Calculated properties

formula & symmetry & system & functional & remark & common logarithm of the vacancy content per matrix atom that puts half of the C in C–vacancy complexes at 100 °C & common logarithm of the vacancy content per matrix atom that puts half of the C in C–vacancy complexes at 400 °C & common logarithm of the vacancy content per matrix atom that puts half of the C in C–vacancy complexes at 800 °C \\
\hline
ZrB₂ (zirconium diboride) & P6/mmm & one C atom captured by the B monovacancy & RPBE on rescaled r²SCAN geometries & not checked against measurements & -77.8 & -43.2 & -27.2 \\